Calculated properties

At the r2SCAN ΔSCF level, an In atom (with a share of the trapped electrons; neighbours O at 2.08, 2.19 and 2.24 Å; nearest metal Zn at 2.59 Å; 1.79 Å from the defect) at an O vacancy (charge 0; the missing O was bonded to 2 In and 1 Zn; nearest metals In at 1.8 Å, Zn at 2.2 Å, In at 2.5 Å, Ga at 3.3 Å and In at 3.6 Å) in low-density amorphous structure of InGaZnO4 at 4.75 grams per cubic centimetre (remark: not checked against measurements; a learned potential made the glass; includes a lasting rearrangement of the glass) shows an indium 3d core-level binding energy minus its mean value in the film without defects of -0.14 eV.